Calculated properties

According to r2SCAN+rVV10, the band of the Si-O stretch of OH bonded to Si (mixed with the bend of OH bonded to Si; motion of the slab's own bonds; the lower in wavenumber of 2 such; one mode per cell) at the reacting site after the step O-H* + Hf(MeCp)2Me(OMe) → O-Hf(MeCp)2Me* + MeOH on Q³ α-cristobalite SiO2(101) surface (4.9 SiOH nm⁻²) (1.6 nm² cell) (remark: not checked against measurements; the product may have lower forms) has an infrared band strength per cell for out-of-plane polarisation of 65 km/mol.